Calculated properties

With r2SCAN+rVV10, we obtain for a (001) slab of CuTeSeI (P2₁/c) an E_surf of 0.18 J m⁻².
With r2SCAN, we obtain for the (105) surface of MgZrN2 (I41/amd) an E_surf of 1.62 J m⁻².
With r2SCAN, we obtain for a (001) slab of Na₅C₄S₂ (Immm) (a different cut) an E_surf of 0.32 J m⁻².
With r2SCAN+rVV10, we obtain for the (010) surface of Ba2AuP (Cmcm) an E_surf of 0.62 J m⁻².
With r2SCAN, we obtain for a (101̄1) slab of alpha-B₂O₃ an E_surf of 0.38 J m⁻². Experiment gives B2O3 (phase not stated) a mean surface energy of 0.096 J/m² (solid).
With PBEsol, we obtain for a (112̄0) slab of TaCrN₂ (P6₃/mmc) an E_surf of 2.63 J m⁻².
Calculations on the (001) surface of Ag10In6P7 (P-4m2) with r2SCAN yield an E_surf of 0.80 J m⁻².
Calculations on the (010) surface of K2CuInSb2 (Ibam) with r2SCAN+rVV10 yield an E_surf of 0.21 J m⁻².
Calculations on a (100) slab of InTlCs₂As₂ (Ibam) with r2SCAN+rVV10 yield an E_surf of 0.31 J m⁻².
With r2SCAN+rVV10, we obtain for a (112̄6) slab of Ti₂SrBaO₆ (R3m) an E_surf of 1.68 J m⁻².
Calculations on a (0001) slab of Al₄Zr₂C₅ (R3̄m) with r2SCAN+rVV10 yield an E_surf of 1.38 J m⁻².
With r2SCAN, we obtain for a (310) slab of Re₃AlO₁₂ (Ia3̄) (remark: perhaps lowered by a distortion) an E_surf of 0.49 J m⁻².
Calculations on a (011̄8) slab of TiHfMg₂N₄ (R3̄m) with PBEsol yield an E_surf of 1.18 J m⁻².
Calculations on a (112) slab of BeTc₄MoSi₂ (I4/mcm) with r2SCAN yield an E_surf of 2.54 J m⁻².
Calculations on a (114) slab of Cd₂Au₂Cs (I4/mmm) with r2SCAN+rVV10 yield an E_surf of 0.54 J m⁻².
With r2SCAN+rVV10, we obtain for a (001) slab of TiSrTl₂S₄ (P2₁2₁2) an E_surf of 0.36 J m⁻².
Calculations on a (101̄4) slab of calcite (CaCO₃) with r2SCAN yield an E_surf of 0.53 J m⁻². Measurements on the (10-14) surface of CaCO3 (R-3c) find a surface energy of 0.23 J/m² (calcite, single crystal, (10-14) face, cleavage).
Calculations on a (103) slab of FeRe₂Mo₄Ta₃ (P4/mmm) with r2SCAN yield an E_surf of 3.29 J m⁻².
Calculations on a (101̄1) slab of BeYB (P6̄m2) with r2SCAN yield an E_surf of 1.49 J m⁻².
Calculations on a (112̄0) slab of AlInZn₃O₆ (R3m) with r2SCAN yield an E_surf of 1.22 J m⁻².
With r2SCAN, we obtain for the (21-31) surface of LiLa2Mg16 (R3m) an E_surf of 0.89 J m⁻².
Calculations on a (110) slab of zinc blende AlSb with r2SCAN yield an E_surf of 0.65 J m⁻².
Calculations on a (001) slab of Zr₂HfO (Pnna) with r2SCAN yield an E_surf of 1.97 J m⁻².
With r2SCAN+rVV10, we obtain for a (001) slab of V₂O₅ (P4) (remark: may be polar) an E_surf of 0.32 J m⁻².
Calculations on a (112̄3) slab of MoO₃ (R3̄) with r2SCAN yield an E_surf of 0.51 J m⁻².
With PBEsol, we obtain for a (321) slab of A15 Mo₃Ge an E_surf of 2.84 J m⁻².
Calculations on the (213) surface of Na4CaBi2 (I-42d) with r2SCAN+rVV10 (remark: perhaps lowered by a distortion) yield an E_surf of 0.35 J m⁻².
Calculations on a (121) slab of PdAg₂O₃ (Imma) with r2SCAN yield an E_surf of 0.35 J m⁻².
Calculations on the (10-14) surface of CrN2 (P63/mmc) (no spin) with r2SCAN yield an E_surf of 2.81 J m⁻².
With PBEsol, we obtain for a (111) slab of Al₃Si (Pm3̄m) an E_surf of 0.83 J m⁻².
Calculations on a (100) slab of AlPd₄Li₃ (Im3̄m) with PBEsol yield an E_surf of 1.61 J m⁻².
With PBEsol, we obtain for a (110) slab of Cu₄MgLi₇Ge₄ (P4̄3m) an E_surf of 1.00 J m⁻².